Computed values

We ran r²SCAN+rVV10 on the reaction B-C + HF → B-F + H-C of one molecule with one B-C bond in amorphous SiBCN with 8% H (modelled as Si28B24N54C8H10) (at one 1.64 Å bond picked for a low product, with the attacked B bonded to 1 N and 2 C, and the leaving C to 2 B and 2 Si at angles of 91°, 117° and 121° to the bond, in the product) (remark: the glass is a bond-switching model; the molecule splits at another bond first) and found that its Bader charge on the attacked B atom is 2.17 e, its Bader charge q(C) of the leaving atom is -2.02 e, its Bader charge of the fluorine from the molecule is -0.86 e and its net atomic charge of the transferred H from Bader analysis is -0.01 e.